First-principles data

compound & symmetry & system & theory & remark & specific surface energy [J/m^2] \\
\hline
L12 Ni3Pt & Pm-3m & (111) surface & r2SCAN & - & 1.9 \\
intermetallic Y₂NiIr & Fm3̄m, no. 225 & (111) surface plane, without spin polarization & r2SCAN & - & 1.3 \\
rubidium mercury germanide (Rb₂HgGe) & Cmcm, no. 63 & (311) surface plane & r2SCAN & perhaps lowered by a distortion & 0.3 \\
MgCd₃Sb₂As₆ & P1, no. 1 & (111) surface plane & r2SCAN+rVV10 & may be polar & 0.7 \\
Na₂LiTaNb₂O₆ & Cmcm, no. 63 & (001) surface plane & r2SCAN & - & 1.1 \\
alpha-NF3 & Pnma & (010) surface & r2SCAN+rVV10 & - & 0.1 \\
TiTaB2 & Pmc21 & (010) surface & r2SCAN & - & 3.3 \\
titanium tungsten boride (TiWB₂) & Amm2, no. 38 & (013) surface plane & r2SCAN & - & 3.7 \\
SnGeSi₂ & Pna2₁, no. 33 & (100) surface plane & r2SCAN & - & 1.0 \\
LiZn2GaO4 & I-42m & (102) surface & r2SCAN & - & 1.4 \\
InSBr & P21/c & (100) surface & r2SCAN & - & 0.0 \\
lithium cobalt silicide (Li₂CoSi₃) & P6₃/mmc, no. 194 & (101̄0) surface plane, without spin polarization & r2SCAN & - & 1.0 \\
uranium molybdenum carbide (U₂Mo₂C₃) & C2/m, no. 12 & (311̄) surface plane & PBEsol & - & 2.2 \\
TiFeSb & F-43m & (210) surface & r2SCAN & - & 1.6 \\
BaAu2Ga2 & I4/mmm & (001) surface & r2SCAN+rVV10 & - & 1.0 \\
zinc zirconium tungsten oxide (ZnZr₂WO₈) & P1̄, no. 2 & (101) surface plane & r2SCAN & - & 0.9 \\